DFT results

ordered Hg$_{0.5}$Zn$_{0.5}$O [Cmmm], ε_[100] = +1.2%, uniaxial / LDA / strain energy 0.361 meV per atom / applied uniaxial stress (σ > 0 for tension) 0.783 GPa